First-principles data

Q: What does r2SCAN meta-GGA give for Ni on Ge's site in diamond-cubic Ge [Fd-3m]?
A: The minimum Ni–Ge interatomic distance in charge state 0 is 2.25 Å, the Ni off-site displacement, q = 0 is 0.16 Å, the minimum Ni–Ge interatomic distance in charge state -1 is 2.24 Å, the Ni off-site displacement, q = -1 is 0.10 Å, the minimum Ni–Ge interatomic distance in charge state -2 is 2.22 Å and the Ni off-site displacement, q = -2 is 0.04 Å.